Calculated properties

harmonic transition-state theory on RPBE//rev-vdW-DF2 gives the reaction Ni(tmeda)Cl2* → Ni(CH3N(CH2)CH2CH2N(CH3)CH3)Cl2* + H* on Ni/Si-terminated NiSi(111) precovered with 2.6 N(CH3)2 per nm² (1.54 nm² cell, tmeda: tetramethylethylenediamine) (remark: an adsorbed state may be short-lived; the barrier may be too low, as DFT didn't follow the whole path; may be too fast, as any rise to the separated fragments isn't counted; may be bound too weakly, as this method favours another spin; the reactant is unbound in this method, so this means little) a log10 of the forward rate constant in s⁻¹ at 200 °C of -6.6, a log10 of the forward rate constant in s⁻¹ at 300 °C of -3.1 and a log10 of the forward rate constant in s⁻¹ at 400 °C of -0.6.